Calculated properties

| compound | system | method | shortest interfacial C-Y bond, adsorbate C to substrate Y [Å] | shortest interfacial N-Y bond, adsorbate N to substrate Y [Å] | minimum H-bond length, adsorbate N-H···O (H···acceptor distance) [Å] | largest Δd(N-H) on adsorption [Å] | largest Δd(Si-N) on adsorption [Å] | largest Δd(Si-C) on adsorption [Å] |
|---|---|---|---|---|---|---|---|---|
| SiMe3(NHSiMe3) adsorbed on bare bixbyite Y2O3(111) | coverage 0.52 per nm², intact | r2SCAN+rVV10 | 2.98 | 2.88 | 1.90 | 0.029 | 0.018 | 0.016 |